LaBeThN$_3$ (P2$_1$/m) / r2SCAN / formation energy: -1.5 eV/atom
Zr5Pb3Ge (P63/mcm) / r2SCAN / absorption of a small sphere in water (400 to 700 nm): 12 μm²/μm³ / absorption of a small sphere in water (700 to 1350 nm): 4.7 μm²/μm³
KNa2CuBr4 (Cmcm) / HSE06 / theoretical band gap: 3.9 eV
BaCuP (P6$_3$/mmc) / r2SCAN / states at the Fermi level: 0.11 per eV per atom
RbKAg$_2$Br$_4$ (I222) / r²SCAN+rVV10 / electrons per atom (filled shells, Br 4p): 5.6 / band centre from the valence band top (filled shells, Br 4p): -2.43 eV
TmRhB$_4$ (Pbam) / r2SCAN / field gradient Vzz (Rh): 2.33 ×10²¹ V/m² / field gradient's asymmetry (Rh): 0.98
NiCuSi (P2$_1$/m) / r2SCAN / nearest neighbours (Ni–Si): 2.30 Å / nearest neighbours (Cu–Si): 2.34 Å
Nb$_3$Se$_5$ (P1) / r2SCAN / states at the Fermi level per eV per atom of its element (Nb 4d): 0.20 / states at the Fermi level per eV per atom of its element (Se 4p): 0.030
TiCu$_3$Zn$_9$ (C2/m) / r2SCAN / magnetic moment: 0.0 μB/atom
LaCuI (P$\bar{3}$m1) / r²SCAN+rVV10 / formation energy: -0.9 eV/atom
Ge$_7$F$_{16}$ (Cc) / r²SCAN+rVV10 / nearest neighbours (Ge–F): 1.79 Å
SrTiSiO$_5$ (C2/c) / r2SCAN / mean Bader basin volume (Sr): 16.0 Å³ / mean Bader basin volume (Ti): 6.9 Å³ / mean Bader basin volume (Si): 2.9 Å³ / mean Bader basin volume (O): 14.3 Å³